Q: What does r2SCAN give for Cu10Zn8InSn in I4/mmm (remark: doubtful: the cell and its end members may not have kept one structure)?
A: The ΔH_mix relative to Cu5Zn4In (P4/mmm) and Cu5Zn4Sn (P4/mmm) is -1.291 meV/atom.